We ran a mean-field microkinetic model on rev-vdW-DF2 (worse than guessing on published processes) on thermal ALD of CoSi2 on Co/Si-terminated CoSi2(110) from Co(EtCp)2, then SiH2I2 (doses: 10 Pa for 2 s then 100 Pa for 10 s, with 5 s purges) (remark: this model missed its lab check; growth from the precursor alone may be false; the model has no sink for the precursor's carbon, so any that stays limits growth; no growth of CoSi2, with solid SiC favoured; that may be false, as this functional puts deposition too far uphill; not yet steady) and found that its net growth per cycle (GPC) of Co at 100 °C is 0.0057 atoms/nm² and its net growth per cycle (GPC) of Si at 100 °C is 0.011 atoms/nm². We ran a mean-field microkinetic model on optB88-vdW//rev-vdW-DF2 (worse than guessing on published processes) on thermal ALD of Co on Co(0001) from Co(acac)2, then chd (doses: 10 Pa for 2 s then 100 Pa for 10 s, with 5 s purges, acac: acetylacetonate, chd: 1,3-cyclohexadiene) (remark: this model missed its lab check; the model has no sink for the precursor's carbon, so any that stays limits growth; saturation is unsure, as dense layers rebuild the surface; self-limited growth, with solid C favoured) and found that its net growth per cycle (GPC) of Co at 200 °C is 0.85 atoms/nm². When thermal ALD of CoSi on Co/Si-terminated CoSi(100) from CoCp2, then SiH3Cl (doses: 10 Pa for 2 s then 100 Pa for 10 s, with 5 s purges) is calculated with a mean-field microkinetic model on optB88-vdW//rev-vdW-DF2 (worse than guessing on published processes) (remark: this model missed its lab check; growth from the precursor alone may be false; the model has no sink for the precursor's carbon, so any that stays limits growth; some by-products' volatility is assumed; no growth of CoSi, with solid C favoured; that may be false, as this functional puts deposition too far uphill), the net growth per cycle (GPC) of Co at 100 °C is 0.00 atoms/nm² and the net growth per cycle (GPC) of Si at 100 °C is 0.00 atoms/nm².